Computed values

formula & space group & theory & result \\
\hline
Ce2GaNbN5 & Cmc21 & DFT (r2SCAN) & Ce 5d partial density of states at the Fermi level per eV per Ce atom 0.068; Ce 4f partial density of states at the Fermi level per eV per Ce atom 1.29; Ga 4s partial density of states at the Fermi level per eV per Ga atom 0.001; Ga 4p partial density of states at the Fermi level per eV per Ga atom 0.003; Nb 4d partial density of states at the Fermi level per eV per Nb atom 0.23; N 2p partial density of states at the Fermi level per eV per N atom 0.021 \\
La$_{8}$PdCu$_{2}$ & C2/m & DFT (r2SCAN) & La 5d partial density of states at the Fermi level per eV per La atom 0.88; La 4f partial density of states at the Fermi level per eV per La atom 0.10; Pd 4d partial density of states at the Fermi level per eV per Pd atom 0.18; Cu 3d partial density of states at the Fermi level per eV per Cu atom 0.087 \\
Li4Sm3Ge4 & Immm & DFT (r2SCAN) & Sm 5d partial density of states at the Fermi level per eV per Sm atom 0.36; Ge 4s partial density of states at the Fermi level per eV per Ge atom 0.009; Ge 4p partial density of states at the Fermi level per eV per Ge atom 0.31 \\
Sc3CF3 & R-3 & r2SCAN+rVV10 & Sc 3d partial density of states at the Fermi level per eV per Sc atom 1.04; C 2p partial density of states at the Fermi level per eV per C atom 0.040; F 2p partial density of states at the Fermi level per eV per F atom 0.041 \\
V5RhIr4 & P4/mmm & DFT (r2SCAN) & V 3d partial density of states at the Fermi level per eV per V atom 1.21; Rh 4d partial density of states at the Fermi level per eV per Rh atom 0.39; Ir 5d partial density of states at the Fermi level per eV per Ir atom 0.39 \\
CaPd$_{2}$Sn & P6$_{3}$/mmc & DFT (r2SCAN) & Ca 3d partial density of states at the Fermi level per eV per Ca atom 0.32; Pd 4d partial density of states at the Fermi level per eV per Pd atom 0.25; Sn 5s partial density of states at the Fermi level per eV per Sn atom 0.045; Sn 5p partial density of states at the Fermi level per eV per Sn atom 0.85 \\
Sc$_{2}$Ag$_{2}$Ga$_{3}$ & Cmcm & DFT (r2SCAN) & Sc 3d partial density of states at the Fermi level per eV per Sc atom 1.06; Ag 4d partial density of states at the Fermi level per eV per Ag atom 0.11; Ga 4s partial density of states at the Fermi level per eV per Ga atom 0.028; Ga 4p partial density of states at the Fermi level per eV per Ga atom 0.46 \\
ScRhIrAl & F$\bar{4}$3m & DFT (r2SCAN) & Sc 3d partial density of states at the Fermi level per eV per Sc atom 0.089; Rh 4d partial density of states at the Fermi level per eV per Rh atom 0.098; Ir 5d partial density of states at the Fermi level per eV per Ir atom 0.085; Al 3p partial density of states at the Fermi level per eV per Al atom 0.056 \\
Zr$_{12}$PdZn$_{3}$ & P4/mmm & DFT (r2SCAN) & Zr 4d partial density of states at the Fermi level per eV per Zr atom 1.05; Pd 4d partial density of states at the Fermi level per eV per Pd atom 0.33; Zn 3d partial density of states at the Fermi level per eV per Zn atom 0.018 \\
MgCr$_{2}$B$_{6}$ & Immm & DFT (r2SCAN) & Cr 3d partial density of states at the Fermi level per eV per Cr atom 1.12; B 2p partial density of states at the Fermi level per eV per B atom 0.15 \\
Y$_{5}$Rh$_{4}$Cu & P4/mmm & DFT (r2SCAN) & Y 4d partial density of states at the Fermi level per eV per Y atom 0.43; Rh 4d partial density of states at the Fermi level per eV per Rh atom 0.36; Cu 3d partial density of states at the Fermi level per eV per Cu atom 0.12 \\
Co$_{2}$Zn$_{3}$Si & Fd$\bar{3}$m & DFT (r2SCAN) & Co 3d partial density of states at the Fermi level per eV per Co atom 0.45; Zn 3d partial density of states at the Fermi level per eV per Zn atom 0.007; Si 3p partial density of states at the Fermi level per eV per Si atom 0.17 \\
Mn2NiIn & F-43m & DFT (r2SCAN) & Mn 3d partial density of states at the Fermi level per eV per Mn atom 0.43; Ni 3d partial density of states at the Fermi level per eV per Ni atom 0.45; In 5s partial density of states at the Fermi level per eV per In atom 0.034; In 5p partial density of states at the Fermi level per eV per In atom 0.32 \\
Nb2CuAs & P21/m & DFT (r2SCAN) & Nb 4d partial density of states at the Fermi level per eV per Nb atom 0.53; Cu 3d partial density of states at the Fermi level per eV per Cu atom 0.079; As 4s partial density of states at the Fermi level per eV per As atom 0.006; As 4p partial density of states at the Fermi level per eV per As atom 0.030 \\
Sc$_{4}$Sb$_{3}$ & C2/m & DFT (r2SCAN) & Sc 3d partial density of states at the Fermi level per eV per Sc atom 0.92; Sb 5s partial density of states at the Fermi level per eV per Sb atom 0.003; Sb 5p partial density of states at the Fermi level per eV per Sb atom 0.067 \\
YPdAgIn & F$\bar{4}$3m & DFT (r2SCAN) & Y 4d partial density of states at the Fermi level per eV per Y atom 0.88; Pd 4d partial density of states at the Fermi level per eV per Pd atom 0.28; Ag 4d partial density of states at the Fermi level per eV per Ag atom 0.080; In 5s partial density of states at the Fermi level per eV per In atom 0.029; In 5p partial density of states at the Fermi level per eV per In atom 0.64 \\
Mg3Cu4Ge2 & P-62m & DFT (r2SCAN) & Cu 3d partial density of states at the Fermi level per eV per Cu atom 0.12; Ge 4s partial density of states at the Fermi level per eV per Ge atom 0.028; Ge 4p partial density of states at the Fermi level per eV per Ge atom 0.78 \\
ZrNb$_{2}$Ru$_{3}$ & Cmmm & DFT (r2SCAN) & Zr 4d partial density of states at the Fermi level per eV per Zr atom 0.34; Nb 4d partial density of states at the Fermi level per eV per Nb atom 1.27; Ru 4d partial density of states at the Fermi level per eV per Ru atom 0.82 \\
Mg$_{6}$Ni$_{5}$Cu & Cmmm & DFT (r2SCAN) & Ni 3d partial density of states at the Fermi level per eV per Ni atom 0.45; Cu 3d partial density of states at the Fermi level per eV per Cu atom 0.073 \\
Sc$_{4}$Zr$_{2}$Sn$_{3}$C$_{3}$ & C2/c & DFT (r2SCAN) & Sc 3d partial density of states at the Fermi level per eV per Sc atom 0.43; Zr 4d partial density of states at the Fermi level per eV per Zr atom 0.51; Sn 5s partial density of states at the Fermi level per eV per Sn atom 0.021; Sn 5p partial density of states at the Fermi level per eV per Sn atom 0.18; C 2p partial density of states at the Fermi level per eV per C atom 0.037 \\
YAu$_{7}$Zn$_{5}$ & Imm2 & DFT (r2SCAN) & Y 4d partial density of states at the Fermi level per eV per Y atom 0.82; Au 5d partial density of states at the Fermi level per eV per Au atom 0.068; Zn 3d partial density of states at the Fermi level per eV per Zn atom 0.007 \\
Mg$_{6}$Ag$_{3}$Zn & P2$_{1}$/m & DFT (r2SCAN) & Ag 4d partial density of states at the Fermi level per eV per Ag atom 0.022; Zn 3d partial density of states at the Fermi level per eV per Zn atom 0.003 \\
ScPdSi & Pnma & DFT (r2SCAN) & Sc 3d partial density of states at the Fermi level per eV per Sc atom 0.66; Pd 4d partial density of states at the Fermi level per eV per Pd atom 0.28; Si 3p partial density of states at the Fermi level per eV per Si atom 0.44 \\
Li$_{2}$CaUTe$_{4}$ & P2/m & r2SCAN+rVV10 & Ca 3d partial density of states at the Fermi level per eV per Ca atom 0.062; U 6d partial density of states at the Fermi level per eV per U atom 0.062; U 5f partial density of states at the Fermi level per eV per U atom 1.33; Te 5s partial density of states at the Fermi level per eV per Te atom 0.003; Te 5p partial density of states at the Fermi level per eV per Te atom 0.096 \\